Crystal, Case, Theory, Remark, Result
the gas-phase abstraction Ru(CH3)Cp(CO)2 + H → Ru(CH2)Cp(CO)2 + H2, -, transition-state theory with Eckart tunneling on PBE0-D3(BJ)//ωB97X-D3(BJ), not checked against measurements, log10 of the high-pressure-limit rate constant (cm³ molecule⁻¹ s⁻¹) at 100 °C -12.5; log10 of the high-pressure-limit rate constant (cm³ molecule⁻¹ s⁻¹) at 200 °C -12.1; log10 of the high-pressure-limit rate constant (cm³ molecule⁻¹ s⁻¹) at 300 °C -11.8; log10 of the high-pressure-limit rate constant (cm³ molecule⁻¹ s⁻¹) at 400 °C -11.6
gas-phase silylation Si(CH3)3(N(CH3)2) + SiH4 → CH3N(CH3)Si(CH3)2SiH3 + CH4, -, transition-state theory with Eckart tunneling on PBE0-D3(BJ)//ωB97X-D3(BJ), not checked against measurements, log10 of the high-pressure-limit rate constant (cm³ molecule⁻¹ s⁻¹) at 100 °C -52.8; log10 of the high-pressure-limit rate constant (cm³ molecule⁻¹ s⁻¹) at 200 °C -44.6; log10 of the high-pressure-limit rate constant (cm³ molecule⁻¹ s⁻¹) at 300 °C -39.1; log10 of the high-pressure-limit rate constant (cm³ molecule⁻¹ s⁻¹) at 400 °C -35.3
abstraction reaction ZrCl4 + CH3 → ZrCl3 + CH3Cl in the gas phase, -, transition-state theory with Eckart tunneling on CCSD(T)//ωB97X-D3(BJ), "not checked against measurements; its basis overbinds saddles with such heavy atoms, so the barrier is probably too low", log10 of the high-pressure-limit rate constant (cm³ molecule⁻¹ s⁻¹) at 100 °C -27.0; log10 of the high-pressure-limit rate constant (cm³ molecule⁻¹ s⁻¹) at 200 °C -23.6; log10 of the high-pressure-limit rate constant (cm³ molecule⁻¹ s⁻¹) at 300 °C -21.6; log10 of the high-pressure-limit rate constant (cm³ molecule⁻¹ s⁻¹) at 400 °C -20.2
the gas-phase reaction MoO2Br2 + SiH3OSiOSiH3 → MoO2(SiBr(OSiH3)2)Br, "second reactant: a molecular model of a twofold Si, which is a silylene; surface modeled: silica", transition-state theory with Eckart tunneling on r2SCAN-D4//ωB97X-D3(BJ), "not checked against measurements; in ωB97M-V at 300 °C it's limited by collisions, so only an upper bound; overstated, as the saddle lies below the reactants", log10 of the high-pressure-limit rate constant (cm³ molecule⁻¹ s⁻¹) at 100 °C -9.6; log10 of the high-pressure-limit rate constant (cm³ molecule⁻¹ s⁻¹) at 200 °C -9.6; log10 of the high-pressure-limit rate constant (cm³ molecule⁻¹ s⁻¹) at 300 °C -9.5; log10 of the high-pressure-limit rate constant (cm³ molecule⁻¹ s⁻¹) at 400 °C -9.5
gas-phase oxygen transfer Ru(PhEt) + N2O → RuO(PhEt) + N2, PhEt: ethylbenzene, transition-state theory with Eckart tunneling on PBE0-D3(BJ)//ωB97X-D3(BJ) (ωB97X-V for some structures), "the same calculation in ωB97M-V missed its lab check on rates; a lower saddle may exist; needs a change of spin, so may be far slower; overstated, as the saddle lies below the reactants", log10 of the high-pressure-limit rate constant (cm³ molecule⁻¹ s⁻¹) for the triplet pathway at 100 °C -11.4; log10 of the high-pressure-limit rate constant (cm³ molecule⁻¹ s⁻¹) for the triplet pathway at 200 °C -12.0; log10 of the high-pressure-limit rate constant (cm³ molecule⁻¹ s⁻¹) for the triplet pathway at 300 °C -12.4; log10 of the high-pressure-limit rate constant (cm³ molecule⁻¹ s⁻¹) for the triplet pathway at 400 °C -12.6
gas-phase proton-transfer reaction Co(CH2CHCH2)(CO)3 + HCl → CoCl(CO)3 + CH3CHCH2, -, transition-state theory with Eckart tunneling on PW6B95-D3(BJ)//ωB97X-D3(BJ), "the same calculation in ωB97M-V missed its lab check on rates; needs a change of spin, so may be far slower", log10 of the high-pressure-limit rate constant (cm³ molecule⁻¹ s⁻¹) for the triplet pathway at 100 °C -21.1; log10 of the high-pressure-limit rate constant (cm³ molecule⁻¹ s⁻¹) for the triplet pathway at 200 °C -19.0; log10 of the high-pressure-limit rate constant (cm³ molecule⁻¹ s⁻¹) for the triplet pathway at 300 °C -17.6; log10 of the high-pressure-limit rate constant (cm³ molecule⁻¹ s⁻¹) for the triplet pathway at 400 °C -16.6
addition reaction MoO2Cl2 + HCHO → Mo(HCOO)(OH)Cl2 in the gas phase, -, transition-state theory with Eckart tunneling on PW6B95-D3(BJ)//ωB97X-D3(BJ), "not checked against measurements; needs a change of spin, so may be far slower; may be far slower at low pressure", base-10 logarithm of the bimolecular rate constant in cm³ molecule⁻¹ s⁻¹ for the singlet path at 100 °C in the high-pressure limit -40.9; base-10 logarithm of the bimolecular rate constant in cm³ molecule⁻¹ s⁻¹ for the singlet path at 200 °C in the high-pressure limit -35.9; base-10 logarithm of the bimolecular rate constant in cm³ molecule⁻¹ s⁻¹ for the singlet path at 300 °C in the high-pressure limit -32.4; base-10 logarithm of the bimolecular rate constant in cm³ molecule⁻¹ s⁻¹ for the singlet path at 400 °C in the high-pressure limit -29.9
gas-phase reaction Hf(CH3)2Cp2 + Si(OH)(CH3)(OSiH3)2 → Hf(OSi(CH3)(OSiH3)2)(CH3)Cp2 + CH4, second reactant: a molecular model of a silanol beside a methyl; surface modeled: a low-k organosilicate, transition-state theory with Eckart tunneling on ωB97M-V//ωB97X-D3(BJ), "not checked against measurements; overstated, as the saddle lies below the reactants", log10 of the high-pressure-limit rate constant (cm³ molecule⁻¹ s⁻¹) at 100 °C -19.0; log10 of the high-pressure-limit rate constant (cm³ molecule⁻¹ s⁻¹) at 200 °C -18.9; log10 of the high-pressure-limit rate constant (cm³ molecule⁻¹ s⁻¹) at 300 °C -18.8; log10 of the high-pressure-limit rate constant (cm³ molecule⁻¹ s⁻¹) at 400 °C -18.7
reaction Al(CH3)3(g) + SiH2Cl2(g) → Al(SiHCl2)(CH3)2(g) + CH4(g), -, transition-state theory with Eckart tunneling on PW6B95-D3(BJ)//ωB97X-D3(BJ), not checked against measurements, log10 of the high-pressure-limit rate constant (cm³ molecule⁻¹ s⁻¹) at 100 °C -30.1; log10 of the high-pressure-limit rate constant (cm³ molecule⁻¹ s⁻¹) at 200 °C -26.9; log10 of the high-pressure-limit rate constant (cm³ molecule⁻¹ s⁻¹) at 300 °C -24.7; log10 of the high-pressure-limit rate constant (cm³ molecule⁻¹ s⁻¹) at 400 °C -23.1
protonolysis reaction TiCl4 + (CH3)3CNH2 → Ti((CH3)3CNH)Cl3 + HCl in the gas phase, -, transition-state theory with Eckart tunneling on ωB97M-V//ωB97X-D3(BJ), this method missed its lab check on rates, log10 of the high-pressure-limit rate constant (cm³ molecule⁻¹ s⁻¹) at 100 °C -22.5; log10 of the high-pressure-limit rate constant (cm³ molecule⁻¹ s⁻¹) at 200 °C -20.9; log10 of the high-pressure-limit rate constant (cm³ molecule⁻¹ s⁻¹) at 300 °C -19.8; log10 of the high-pressure-limit rate constant (cm³ molecule⁻¹ s⁻¹) at 400 °C -19.0
the gas-phase silylation TaCl5 + SiH4 → Ta(SiH3)Cl4 + HCl, -, transition-state theory with Eckart tunneling on PW6B95-D3(BJ)//ωB97X-D3(BJ), not checked against measurements, log10 of the high-pressure-limit rate constant (cm³ molecule⁻¹ s⁻¹) at 100 °C -32.4; log10 of the high-pressure-limit rate constant (cm³ molecule⁻¹ s⁻¹) at 200 °C -28.1; log10 of the high-pressure-limit rate constant (cm³ molecule⁻¹ s⁻¹) at 300 °C -25.3; log10 of the high-pressure-limit rate constant (cm³ molecule⁻¹ s⁻¹) at 400 °C -23.3
gas-phase silylation reaction Hf(N(CH3)2)4 + SiH4 → Hf(N(CH3)2)3(SiH3) + HN(CH3)2, -, transition-state theory with Eckart tunneling on r2SCAN-D4//ωB97X-D3(BJ), not checked against measurements, log10 of the high-pressure-limit rate constant (cm³ molecule⁻¹ s⁻¹) at 100 °C -26.0; log10 of the high-pressure-limit rate constant (cm³ molecule⁻¹ s⁻¹) at 200 °C -23.2; log10 of the high-pressure-limit rate constant (cm³ molecule⁻¹ s⁻¹) at 300 °C -21.4; log10 of the high-pressure-limit rate constant (cm³ molecule⁻¹ s⁻¹) at 400 °C -20.0
the gas-phase protolysis ZrF4 + N2H4 → Zr(NH2NH)F3 + HF, -, transition-state theory with Eckart tunneling on PBE0-D3(BJ)//ωB97X-D3(BJ), the same calculation in ωB97M-V missed its lab check on rates, log10 of the high-pressure-limit rate constant (cm³ molecule⁻¹ s⁻¹) at 100 °C -18.3; log10 of the high-pressure-limit rate constant (cm³ molecule⁻¹ s⁻¹) at 200 °C -17.2; log10 of the high-pressure-limit rate constant (cm³ molecule⁻¹ s⁻¹) at 300 °C -16.5; log10 of the high-pressure-limit rate constant (cm³ molecule⁻¹ s⁻¹) at 400 °C -16.0
exchange reaction MoO2Br2(g) + Al(C2H5)3(g) → MoO2(C2H5)Br(g) + Al(C2H5)2Br(g), -, transition-state theory with Eckart tunneling on ωB97M-V//ωB97X-D3(BJ), "not checked against measurements; overstated, as the saddle lies below the reactants", log10 of the high-pressure-limit rate constant (cm³ molecule⁻¹ s⁻¹) at 100 °C -12.0; log10 of the high-pressure-limit rate constant (cm³ molecule⁻¹ s⁻¹) at 200 °C -12.9; log10 of the high-pressure-limit rate constant (cm³ molecule⁻¹ s⁻¹) at 300 °C -13.5; log10 of the high-pressure-limit rate constant (cm³ molecule⁻¹ s⁻¹) at 400 °C -13.9
bimolecular oxidative-addition reaction between RhCl(CO)(g) and NH3(g) producing RhH(NH2)Cl(CO)(g), -, transition-state theory with Eckart tunneling on PBE0-D3(BJ)//ωB97X-D3(BJ), "the same calculation in ωB97M-V missed its lab check on rates; needs a change of spin, so may be far slower; may be far slower at low pressure", base-10 logarithm of the bimolecular rate constant in cm³ molecule⁻¹ s⁻¹ for the singlet path at 100 °C in the high-pressure limit -17.0; base-10 logarithm of the bimolecular rate constant in cm³ molecule⁻¹ s⁻¹ for the singlet path at 200 °C in the high-pressure limit -16.1; base-10 logarithm of the bimolecular rate constant in cm³ molecule⁻¹ s⁻¹ for the singlet path at 300 °C in the high-pressure limit -15.5; base-10 logarithm of the bimolecular rate constant in cm³ molecule⁻¹ s⁻¹ for the singlet path at 400 °C in the high-pressure limit -15.0
the gas-phase oxidative addition Ru(CH3)Cp(CO) + SiH2Cl2 → Ru(SiH2Cl)(CH3)CpCl(CO), -, transition-state theory with Eckart tunneling on ωB97M-V//ωB97X-D3(BJ), "this method missed its lab check on rates; part of the path wasn't followed, so the barrier may be higher; overstated, as the saddle lies below the reactants; may be far slower at low pressure; the pair may be trapped as a complex", log10 of the high-pressure-limit rate constant (cm³ molecule⁻¹ s⁻¹) at 100 °C -10.8; log10 of the high-pressure-limit rate constant (cm³ molecule⁻¹ s⁻¹) at 200 °C -11.9; log10 of the high-pressure-limit rate constant (cm³ molecule⁻¹ s⁻¹) at 300 °C -12.6; log10 of the high-pressure-limit rate constant (cm³ molecule⁻¹ s⁻¹) at 400 °C -13.1
gas-phase protolysis Ir(C2H4)2Cp + N2H4 → Ir(NH2NH)(C2H4)2 + CpH, -, transition-state theory with Eckart tunneling on PW6B95-D3(BJ)//ωB97X-D3(BJ), the same calculation in ωB97M-V missed its lab check on rates, log10 of the high-pressure-limit rate constant (cm³ molecule⁻¹ s⁻¹) at 100 °C -35.9; log10 of the high-pressure-limit rate constant (cm³ molecule⁻¹ s⁻¹) at 200 °C -31.5; log10 of the high-pressure-limit rate constant (cm³ molecule⁻¹ s⁻¹) at 300 °C -28.6; log10 of the high-pressure-limit rate constant (cm³ molecule⁻¹ s⁻¹) at 400 °C -26.5
gas-phase insertion Pt(MeCp)(CH3)3 + SiH2 → Pt(SiH2CH3)(MeCp)(CH3)2, -, transition-state theory with Eckart tunneling on PW6B95-D3(BJ)//ωB97X-D3(BJ), the same calculation in ωB97M-V missed its lab check on rates; a lower saddle may exist; may be far slower at low pressure, log10 of the high-pressure-limit rate constant (cm³ molecule⁻¹ s⁻¹) at 100 °C -14.1; log10 of the high-pressure-limit rate constant (cm³ molecule⁻¹ s⁻¹) at 200 °C -14.2; log10 of the high-pressure-limit rate constant (cm³ molecule⁻¹ s⁻¹) at 300 °C -14.3; log10 of the high-pressure-limit rate constant (cm³ molecule⁻¹ s⁻¹) at 400 °C -14.3
gas-phase reaction HfCp2Cl2 + SiH(NH2)3 → HfHCpCl2 + Si(NH2)3(cyclo[CHCHCHCHCH]), second reactant: a molecular model of a hydride on nitride; surface modeled: silicon nitride, transition-state theory with Eckart tunneling on PW6B95-D3(BJ)//ωB97X-D3(BJ), not checked against measurements, log10 of the high-pressure-limit rate constant (cm³ molecule⁻¹ s⁻¹) at 100 °C -39.4; log10 of the high-pressure-limit rate constant (cm³ molecule⁻¹ s⁻¹) at 200 °C -34.5; log10 of the high-pressure-limit rate constant (cm³ molecule⁻¹ s⁻¹) at 300 °C -31.2; log10 of the high-pressure-limit rate constant (cm³ molecule⁻¹ s⁻¹) at 400 °C -28.9
O-atom transfer Ru(C6H6)(g) + N2O(g) → RuO(C6H6)(g) + N2(g), -, transition-state theory with Eckart tunneling on PW6B95-D3(BJ)//ωB97X-D3(BJ) (ωB97X-V for some structures), "the same calculation in ωB97M-V missed its lab check on rates; needs a change of spin, so may be far slower; overstated, as the saddle lies below the reactants; a path in another spin may be far faster", base-10 logarithm of the bimolecular rate constant in cm³ molecule⁻¹ s⁻¹ for the singlet path at 100 °C in the high-pressure limit -13.5; base-10 logarithm of the bimolecular rate constant in cm³ molecule⁻¹ s⁻¹ for the singlet path at 200 °C in the high-pressure limit -13.6; base-10 logarithm of the bimolecular rate constant in cm³ molecule⁻¹ s⁻¹ for the singlet path at 300 °C in the high-pressure limit -13.6; base-10 logarithm of the bimolecular rate constant in cm³ molecule⁻¹ s⁻¹ for the singlet path at 400 °C in the high-pressure limit -13.6
gas-phase silylation Ir(MeCp)(chd) + SiH4 → Ir(SiH3)(chd) + MeCpH, "MeCpH: 1-methylcyclopentadiene, chd: 1,3-cyclohexadiene", transition-state theory with Eckart tunneling on ωB97M-V//ωB97X-D3(BJ), "not checked against measurements; in ωB97M-V at 300 °C it's limited by the products' separation, so only an upper bound; part of the path wasn't followed, so the barrier may be higher", log10 of the high-pressure-limit rate constant (cm³ molecule⁻¹ s⁻¹) at 100 °C -36.4; log10 of the high-pressure-limit rate constant (cm³ molecule⁻¹ s⁻¹) at 200 °C -30.0; log10 of the high-pressure-limit rate constant (cm³ molecule⁻¹ s⁻¹) at 300 °C -25.9; log10 of the high-pressure-limit rate constant (cm³ molecule⁻¹ s⁻¹) at 400 °C -23.0
the gas-phase reaction Ru(EtCp)(dmpd) + Si(OH)(NH2)3 → Ru(OSi(NH2)3)(dmpd) + EtCpH, "second reactant: a molecular model of a silanol on nitride; surface modeled: silicon nitride; EtCpH: 1-ethylcyclopentadiene, dmpd: 2,4-dimethylpentadienyl", transition-state theory with Eckart tunneling on ωB97M-V//ωB97X-D3(BJ), "not checked against measurements; another of the model's groups binds in the highest saddle, which may lie too low; part of the path wasn't followed, so the barrier may be higher", log10 of the high-pressure-limit rate constant (cm³ molecule⁻¹ s⁻¹) at 100 °C -35.5; log10 of the high-pressure-limit rate constant (cm³ molecule⁻¹ s⁻¹) at 200 °C -31.6; log10 of the high-pressure-limit rate constant (cm³ molecule⁻¹ s⁻¹) at 300 °C -29.1; log10 of the high-pressure-limit rate constant (cm³ molecule⁻¹ s⁻¹) at 400 °C -27.3
bimolecular gas-phase insertion step SiCl2 + SiF4 → SiCl2FSiF3, -, transition-state theory with Eckart tunneling on r2SCAN-D4//ωB97X-D3(BJ), the same calculation in ωB97M-V missed its lab check on rates; may be far slower at low pressure, log10 of the high-pressure-limit rate constant (cm³ molecule⁻¹ s⁻¹) at 100 °C -22.1; log10 of the high-pressure-limit rate constant (cm³ molecule⁻¹ s⁻¹) at 200 °C -20.4; log10 of the high-pressure-limit rate constant (cm³ molecule⁻¹ s⁻¹) at 300 °C -19.3; log10 of the high-pressure-limit rate constant (cm³ molecule⁻¹ s⁻¹) at 400 °C -18.4
gas-phase reaction Hf(CH3O)3Cp + SiF(OH)(OSiH3)2 → Hf(OSiF(OSiH3)2)(CH3O)3 + CpH, second reactant: a molecular model of a silanol beside a fluoride; surface modeled: silica, transition-state theory with Eckart tunneling on r2SCAN-D4//ωB97X-D3(BJ), not checked against measurements, log10 of the high-pressure-limit rate constant (cm³ molecule⁻¹ s⁻¹) at 100 °C -20.0; log10 of the high-pressure-limit rate constant (cm³ molecule⁻¹ s⁻¹) at 200 °C -19.7; log10 of the high-pressure-limit rate constant (cm³ molecule⁻¹ s⁻¹) at 300 °C -19.5; log10 of the high-pressure-limit rate constant (cm³ molecule⁻¹ s⁻¹) at 400 °C -19.3